{"formula": "bare Co(0001)", "case": "N atom (bonded to 3 Si, and to Co of the surface) of intact adsorbed trisilylamine, coverage 1.19 per nm²", "xc": "r2SCAN+rVV10", "remark": "at best metastable, as a reacted form is lower", "internuclear distance of the nitrogen-silicon bond [Å]": 1.79, "N(adsorbate)-Co(surface) bond distance [Å]": 2.20, "z coordinate relative to the highest non-hydrogen atom of the slab without adsorbate [Å]": 2.2}
{"formula": "rhombohedral perovskite lanthanum aluminum oxide", "case": "Si-N pair (Si_Al–N_O), q = 0, point group C1", "xc": "RPBE at r2SCAN's lattice", "N–Si bond length at the defect [Å]": 1.787}